{"formula": "clean Cu(111) surface after uptake of 1.5 H atoms/nm²", "case": "A = 0.66 nm² per surface cell", "xc": "r2SCAN+rVV10", "remark": "from a provisional projection", "initial-state average ICOHP of the back bonds to Cu left unbroken, for surface Cu that gains 1 added H neighbours [eV]": -0.86, "bond-averaged ICOHP for intact back bonds from surface Cu with 1 added H to neighboring Cu, after modification [eV]": -0.79}